| compound | system | method | remark | log10 of the frequency factor in s⁻¹ at 900 °C, zero-point term included |
|---|---|---|---|---|
| hydrogenated amorphous silicon carbon nitride (SiCN:H) with 39 at.% H (model composition Si36N22C28H54) | reaction Si-H + HBr → Si-Br + H2 of one molecule with one Si-H bond, at a representative 1.5 Å Si–H bond, with the attacked Si coordinated by 1 H, 1 N and 2 C, and the leaving H by 1 Si | transition-state theory on r2SCAN+rVV10 | not checked against measurements; the glass is a bond-switching model; no tunnelling or back reaction | 13.6 |